With r²SCAN, we obtain for CaCdC2O6 (space group R-3) (at the lattice parameters of CaMgC2O6) an electron effective mass m* of 1.03 m0. With PBEsol, we obtain for hexagonal Na3P (space group P63/mmc) an electron effective mass m* of 0.08 m0. With rSCAN, we obtain for YAlN2 (space group P3m1) (+2% (0001) biaxial strain, out-of-plane dimension fixed) an electron effective mass m* of 0.25 m0. With PBEsol, we obtain for NaMgAs (space group P4/nmm) (under biaxial strain of +2% in the (001) plane) an electron effective mass m* of 0.11 m0. With PBE, we obtain for K5Na3O4 (space group P-43m) an electron effective mass m* of 0.37 m0. Calculations on β-H2CdO2 with PBE+D3(BJ) yield an electron effective mass m* of 0.31 m0. With PBE, we obtain for ZnGeN2 (space group R-3m) an electron effective mass m* of 0.40 m0. Calculations on In2AlP2Sb (space group I-4m2) with LDA yield an electron effective mass m* of 0.06 m0. With PBE, we obtain for GaAl2N3 (space group P3m1) an electron effective mass m* of 0.24 m0. Calculations on calcium fluoride (space group Fm-3m) (under biaxial strain of -1% in the (111) plane) with PBE+D3 yield an electron effective mass m* of 0.55 m0. In the lab, BP (zincblende, F-43m) shows an electron mass of 0.67 m_e (300 K). Calculations on wurtzite boron phosphide (space group P63mc) with PBE+rVV10L yield an electron effective mass m* of 0.35 m0. Calculations on O3-sodium cobalt oxide (space group R-3m) with r²SCAN yield an electron effective mass m* of 1.19 m0. With LDA, we obtain for CaZn2As2 (space group P-3m1) an electron effective mass m* of 0.22 m0. Calculations on wurtzite magnesium selenide (space group P63mc) (+2% (0001) biaxial strain, out-of-plane dimension fixed) with PBEsol yield an electron effective mass m* of 0.18 m0. With LDA, we obtain for cubic boron arsenide (space group F-43m) an electron effective mass m* of 0.29 m0. With LAK, we obtain for InAlN2 (space group R3m) an electron effective mass m* of 0.19 m0.